DFT results

Formula; Symmetry; Method; Remark; Result
Al3 I2 Li5 Se6; I-43m; r²SCAN+rVV10; with most of the surface rearranged; "area-averaged γ of the equilibrium crystal shape (ECS) 0.52 J/m^2; Wulff area fraction of the main facet family 60 %; flatness of the equilibrium crystal habit 1; elongation ratio of the Wulff shape 1; energy of formation for a particle 5 nanometres in size -1.147 eV per atom"
Ge3Se4S; C2/m; r²SCAN+rVV10; -; "area-averaged γ of the equilibrium crystal shape (ECS) 0.17 J/m^2; Wulff area fraction of the main facet family 29 %; flatness of the equilibrium crystal habit 1.47; elongation ratio of the Wulff shape 1.45; energy of formation for a particle 5 nanometres in size -0.129 eV per atom"
Mn1 Se1; P63mc; r²SCAN+rVV10; -; "area-averaged γ of the equilibrium crystal shape (ECS) 0.62 J/m^2; Wulff area fraction of the main facet family 44 %; flatness of the equilibrium crystal habit 1; energy of formation for a particle 5 nanometres in size -0.779 eV per atom"
Li4 Pb1; I4/m; r²SCAN+rVV10; -; "area-averaged γ of the equilibrium crystal shape (ECS) 0.57 J/m^2; Wulff area fraction of the main facet family 54 %; flatness of the equilibrium crystal habit 1.04; elongation ratio of the Wulff shape 1; Wulff crystal sphericity 0.91; energy of formation for a particle 5 nanometres in size -0.246 eV per atom"
AcHf2NbN4; R-3m; r²SCAN; -; "area-averaged γ of the equilibrium crystal shape (ECS) 1.14 J/m^2; flatness of the equilibrium crystal habit 1.17; elongation ratio of the Wulff shape 1; Wulff crystal sphericity 0.87; energy of formation for a particle 5 nanometres in size -1.396 eV per atom"
Ir5 Na2 Si5 Th2; P4/nmm; r²SCAN+rVV10; -; "area-averaged γ of the equilibrium crystal shape (ECS) 0.72 J/m^2; Wulff area fraction of the main facet family 71 %; flatness of the equilibrium crystal habit 4.62; elongation ratio of the Wulff shape 1; Wulff crystal sphericity 0.63; energy of formation for a particle 5 nanometres in size -0.765 eV per atom"
Co2 Cs1 Ge4 La1 Ni2; P-4m2; r²SCAN; -; "area-averaged γ of the equilibrium crystal shape (ECS) 0.63 J/m^2; Wulff area fraction of the main facet family 48 %; flatness of the equilibrium crystal habit 2.79; elongation ratio of the Wulff shape 1; Wulff crystal sphericity 0.80; energy of formation for a particle 5 nanometres in size -0.211 eV per atom"
feldspar-type SrGa2Si2O8; -; r²SCAN; -; "area-averaged γ of the equilibrium crystal shape (ECS) 1.10 J/m^2; Wulff area fraction of the main facet family 28 %; flatness of the equilibrium crystal habit 1.02; elongation ratio of the Wulff shape 1.13; Wulff crystal sphericity 0.92; energy of formation for a particle 5 nanometres in size -2.639 eV per atom"
Ge6 K1 N10 Si2 Te4 Zr30; P2/m; r²SCAN; -; "area-averaged γ of the equilibrium crystal shape (ECS) 0.32 J/m^2; Wulff area fraction of the main facet family 88 %; flatness of the equilibrium crystal habit 12.90; elongation ratio of the Wulff shape 1.04; Wulff crystal sphericity 0.38"
Li2 O7 W2; P21/c; r²SCAN; with most of the surface rearranged; "area-averaged γ of the equilibrium crystal shape (ECS) 0.44 J/m^2; Wulff area fraction of the main facet family 25 %; flatness of the equilibrium crystal habit 1.07; elongation ratio of the Wulff shape 1.27; Wulff crystal sphericity 0.88; energy of formation for a particle 5 nanometres in size -2.306 eV per atom"
Ba3 O7 Te2; C2/c; r²SCAN; -; "area-averaged γ of the equilibrium crystal shape (ECS) 0.25 J/m^2; Wulff area fraction of the main facet family 52 %; flatness of the equilibrium crystal habit 2.03; elongation ratio of the Wulff shape 1.26; Wulff crystal sphericity 0.76; energy of formation for a particle 5 nanometres in size -2.135 eV per atom"
La4 Ni3 Pt1; Pmm2; r²SCAN; -; "area-averaged γ of the equilibrium crystal shape (ECS) 0.85 J/m^2; Wulff area fraction of the main facet family 29 %; flatness of the equilibrium crystal habit 1.17; elongation ratio of the Wulff shape 1.12; Wulff crystal sphericity 0.92; energy of formation for a particle 5 nanometres in size -0.347 eV per atom"